Calculated properties

Compound & Symmetry & System & Theory & Remark & Result \\
\hline
CdZn$_{2}$S$_{2}$Se & #156 & +1.2% biaxial strain in the (0001) plane & Stillinger-Weber (force field) & - & elastic strain energy 2.735 meV per atom; average in-plane stress (tensile positive) 1.646 GPa \\
MgZnO2 & R-3m & +2.4% biaxial strain in the (0001) plane, other dimensions held & PBEsol & - & elastic strain energy 13.07 meV per atom; average in-plane stress (tensile positive) 9.081 GPa \\
Ag$_{2}$CuIn & #156 & +6.75% shear strain between [11-20] and [0001] & PET-OMat-S (machine-learned potential) & - & elastic strain energy 8.502 meV per atom; shear stress 2.123 GPa \\
InGaSe2 & R3m & +3% biaxial strain in the (0001) plane, other dimensions held & PBEsol+D3 & - & elastic strain energy 13.58 meV per atom; average in-plane stress (tensile positive) 2.829 GPa \\
rutile tin dioxide & - & +2% biaxial strain in the (110) plane, other dimensions held & rigid-ion Morse (force field) & - & elastic strain energy 15.67 meV per atom; average in-plane stress (tensile positive) 9.941 GPa \\
AuCuIn & Cmcm & -1% biaxial strain in the (001) plane & PET-MAD-S 1.6 (machine-learned potential) & - & elastic strain energy 1.232 meV per atom; average in-plane stress (tensile positive) -1.157 GPa \\
Pt$_{2}$SnSi & #31 & +1% biaxial strain in the (001) plane & PBEsol & doubtful & elastic strain energy 2.500 meV per atom \\
Hf$_{3}$TiN$_{4}$ & #25 & -0.75% uniaxial strain along [001] & r²SCAN & - & elastic strain energy 1.017 meV per atom; longitudinal stress in uniaxial tension (+) or compression (−) -3.762 GPa \\
RhCo & #166 & +1% uniaxial strain along [1-100] & CHGNet 0.3.0 (machine-learned potential) & - & elastic strain energy 0.594 meV per atom; longitudinal stress in uniaxial tension (+) or compression (−) 1.573 GPa \\
Ba$_{4}$P$_{2}$FCl & #12 & +1% biaxial strain in the (010) plane & PET-MAD-S 1.6 (machine-learned potential) & - & elastic strain energy 1.093 meV per atom; average in-plane stress (tensile positive) 0.519 GPa \\
wurtzite CuCl & P63mc & -3% biaxial strain in the (0001) plane & PBEsol & - & elastic strain energy 6.800 meV per atom; average in-plane stress (tensile positive) -1.763 GPa \\
SnSb$_{2}$Te$_{4}$ & - & 2D sheet, +1.6% biaxial strain in its plane & PET-OMat-S (machine-learned potential) & - & elastic strain energy 3.083 meV per atom; average in-plane stress (tensile positive) 1.235 N/m \\
GST & #8 & +1% biaxial strain in the (001) plane & PBEsol & doubtful & elastic strain energy 1.737 meV per atom \\
Ag$_{3}$AsSe$_{3}$ & #161 & +1.5% biaxial strain in the (0001) plane, other dimensions held & PET-OMAD-S (machine-learned potential) & doubtful: this method may have relaxed the cell to another structure than the given one & elastic strain energy 0.321 meV per atom; average in-plane stress (tensile positive) 0.341 GPa \\
Mn$_{2}$FeCo & #71 & +2.4% biaxial strain in the (001) plane, other dimensions held & PET-OMat-S (machine-learned potential) & - & elastic strain energy 13.40 meV per atom; average in-plane stress (tensile positive) 7.186 GPa \\
langasite-type Ba$_{3}$Ga$_{3}$Si$_{2}$NbO$_{14}$ & - & +1.8% shear strain between [1-100] and [0001] & PBEsol & - & elastic strain energy 0.784 meV per atom; shear stress 0.983 GPa \\